Computed values

Within PET-OMat-S (machine-learned potential), Sn2GeS3 (P-3m1) is found to have a compression modulus of 56 GPa.